Calculated properties

aqueous reaction with reactants HF and SiF3(SiH2SiH3) and products SiF4 and Si2H6, undissociated species, c = 1 mol/L, pure H2O as implicit solvent only / PBE0-D3(BJ)/SMD//B3LYP-D4 (remark: checked against only a few measurements; the continuum hydrates HF too weakly) / Gibbs free energy of reaction at 25 °C -110.7 kJ mol⁻¹
the aqueous reaction HF + H16GeO2Si9 (SMILES O[Si]1(O)[SiH]2[SiH2][SiH]3[SiH2][SiH]([SiH2]2)[SiH2][GeH]1[SiH2]3) → H17FGeO2Si9 (SMILES O[Si](O)(F)[SiH]1[SiH2][SiH]2[SiH2][GeH2][SiH2][SiH]([SiH2]2)[SiH2]1), undissociated molecules at 1 mol/L in pure water, no explicit solvent / ωB97M-V/SMD//B3LYP-D4 (remark: checked against only a few measurements; the continuum hydrates HF too weakly) / Gibbs free energy of reaction at 25 °C -96.2 kJ mol⁻¹ / ΔE_rxn (electronic) -129.9 kJ mol⁻¹
transformation of Si(OH)3(OSc(OH)2(H2O)) into Si(OH)4 and ScF(OH)2(H2O) by reaction with HF under aqueous conditions, undissociated species, c = 1 mol/L, pure H2O as implicit solvent only / LC-ωPBE-D3(BJ)/SMD//B3LYP-D4 (remark: checked against only a few measurements; the continuum hydrates HF too weakly) / Gibbs free energy of reaction at 25 °C -49.5 kJ mol⁻¹
aqueous reaction with reactants HOCl and GeH(OH)2(SiH3) and products HCl and GeH(OH)2(OSiH3), undissociated species, c = 1 mol/L, pure H2O as implicit solvent only / LC-ωPBE-D3(BJ)/SMD//B3LYP-D4 (remark: checked against only a few measurements) / Gibbs free energy of reaction at 25 °C -368.2 kJ mol⁻¹
aqueous reaction with reactants HBr and AlCl2(PH2)(H2O) and products PH3 and AlBrCl2(H2O), undissociated species, c = 1 mol/L, pure H2O as implicit solvent only / r2SCAN-D4/SMD//B3LYP-D4 (remark: checked against only a few measurements) / Gibbs free energy of reaction at 25 °C -112.8 kJ mol⁻¹
transformation of Mo(O)2(OH)(NHMo(O)2(OH)) into Mo(O)2(OH)(NH2) and Mo(O)2(OH)(OOH) by reaction with H2O2 under aqueous conditions, undissociated species, c = 1 mol/L, pure H2O as implicit solvent only / PBE0-D3(BJ)/SMD//B3LYP-D4 (remark: checked against only a few measurements) / Gibbs free energy of reaction at 25 °C -46.6 kJ mol⁻¹
aqueous reaction CH3C(O)OOH + H12Si6 (SMILES [SiH2]1[SiH2][SiH2][SiH2][SiH2][SiH2]1) → CH3COOH + H12OSi6 (SMILES O1[SiH2][SiH2][SiH2][SiH2][SiH2][SiH2]1), undissociated species, c = 1 mol/L, pure H2O as implicit solvent only / LC-ωPBE-D3(BJ)/SMD//B3LYP-D4 (remark: checked against only a few measurements) / Gibbs free energy of reaction at 25 °C -470.2 kJ mol⁻¹
aqueous reaction with reactants SiF3(SiH2F) and H2O and products SiH3F and SiF3(OH), undissociated species, c = 1 mol/L, pure H2O as implicit solvent only / ωB97M-V/C-PCM//B3LYP-D4 (remark: checked against only a few measurements) / Gibbs free energy of reaction at 25 °C -141.2 kJ mol⁻¹
aqueous reaction with reactants Br2 and GeH2(SiH3)2 and products SiH3Br and GeH2Br(SiH3), undissociated species, c = 1 mol/L, pure H2O as implicit solvent only / DLPNO-CCSD(T)/CBS//B3LYP-D4 plus ωB97M-V/SMD solvation (remark: checked against only a few measurements) / Gibbs free energy of reaction at 25 °C -250.1 kJ mol⁻¹
reaction H3PO4 + Si(OH)2(CF3)(OSiH3) → Si(OH)2(CF3)(OP(O)(OH)2) + SiH3(OH) in aqueous solution, undissociated species, c = 1 mol/L, pure H2O as implicit solvent only / LC-ωPBE-D3(BJ)/SMD//B3LYP-D4 (remark: checked against only a few measurements) / Gibbs free energy of reaction at 25 °C 18.7 kJ mol⁻¹
transformation of In(NH2)2(NH3)(NHIn(NH2)2(NH3)) into InF(NH2)2(NH3) and In(NH2)3(NH3) by reaction with HF under aqueous conditions, undissociated species, c = 1 mol/L, pure H2O as implicit solvent only / ωB97M-V/SMD//B3LYP-D4 (remark: checked against only a few measurements; the continuum hydrates HF too weakly) / Gibbs free energy of reaction at 25 °C -76.1 kJ mol⁻¹ / ΔE_rxn (electronic) -57.0 kJ mol⁻¹
the aqueous reaction H2O + H16GeO2Si9 (SMILES O[Si]1(O)[SiH]2[SiH2][SiH]3[SiH2][SiH]([SiH2]2)[SiH2][GeH]1[SiH2]3) → H18GeO3Si9 (SMILES O[Si](O)(O)[SiH]1[SiH2][SiH]2[SiH2][GeH2][SiH2][SiH]([SiH2]2)[SiH2]1), undissociated molecules at 1 mol/L in pure water, no explicit solvent / PBE0-D3(BJ)/SMD//B3LYP-D4 (remark: checked against only a few measurements) / Gibbs free energy of reaction at 25 °C -42.5 kJ mol⁻¹
aqueous reaction with reactants NH2OH and GeH2(OH)(SiH3) and products GeH2(OH)(ONH2) and SiH4, undissociated species, c = 1 mol/L, pure H2O as implicit solvent only / ωB97M-V/SMD//B3LYP-D4 (remark: checked against only a few measurements) / Gibbs free energy of reaction at 25 °C -27.3 kJ mol⁻¹ / ΔE_rxn (electronic) -23.7 kJ mol⁻¹
aqueous reaction with reactants HOCl and SiH2(GeH3)2 and products HCl and SiH(OH)(GeH3)2, undissociated species, c = 1 mol/L, pure H2O as implicit solvent only / r2SCAN-D4/SMD//B3LYP-D4 (remark: checked against only a few measurements) / Gibbs free energy of reaction at 25 °C -316.5 kJ mol⁻¹
aqueous reaction with reactants HOCl and GeH(SiH3)3 and products HCl and GeH(SiH3)2(OSiH3), undissociated species, c = 1 mol/L, pure H2O as implicit solvent only / LC-ωPBE-D3(BJ)/SMD//B3LYP-D4 (remark: checked against only a few measurements) / Gibbs free energy of reaction at 25 °C -322.8 kJ mol⁻¹
the aqueous reaction CH3C(O)OOH + Si(OH)3(SiH2PH2) → CH3COOH + Si(OH)3(OSiH2PH2), undissociated molecules at 1 mol/L in pure water, no explicit solvent / DLPNO-CCSD(T)/CBS//B3LYP-D4 plus ωB97M-V/SMD solvation (remark: checked against only a few measurements) / Gibbs free energy of reaction at 25 °C -560.1 kJ mol⁻¹